Task: estimate the GFN1-xTB (tight binding) result for a 2D slab of SiGeC₂ (remark: doubtful: the cell and its end members may not have kept one structure).
Answer: mixing energy relative to isostructural SiC and GeC sheets -33.70 meV atom⁻¹